Simulation summary

Formula, Space group, System, Functional, Remark, "Δρ_⊥/ρ_0 (orbital, averaged over three axes, Bλ = 100 T·nm) [%]", "Δρ_⊥/ρ_0 (orbital, averaged over three axes, Bλ = 1000 T·nm) [%]", "Longitudinal orbital magnetoresistance Δρ/ρ at Bℓ = 100 T nm, averaged over three axes [%]", "Longitudinal orbital magnetoresistance Δρ/ρ at Bℓ = 1000 T nm, averaged over three axes [%]"
YPd2In, Fm-3m, r²SCAN geometry, PBEsol + Boltzmann transport with a constant mean free path, not checked against measurements; the lattice has imaginary phonons at 295 K in one or more functionals, 1.3, 35, 0.55, 12
La4Rh3, I-43d, r²SCAN geometry, r²SCAN + Boltzmann transport with a constant mean free path, not checked against measurements, 2.9, 63, 1.8, 18